Calculated properties

monoclinic InAl4P2As3 (Cm, monoclinic), (010) face, thickness t = 4.0 Å | HISS | ionization energy 6.44 eV
tetragonal HfCu2Si2 (I4/mmm, tetragonal), (100) face, thickness t = 7.4 Å | HLE17 | density of states within about 0.2 eV of the Fermi level 0.583 states/eV per atom
cubic YAgPd6O8 (Pm-3, cubic), neutral H_i defect, 32-atom host supercell | HSE06 | computed gap between filled and empty levels 0.000 eV
tetragonal SrZnRhSn2 (P4/nmm, tetragonal) | OFR2 (remark: doubtful) | density of states within about 0.2 eV of the Fermi level 0.472 states/eV per atom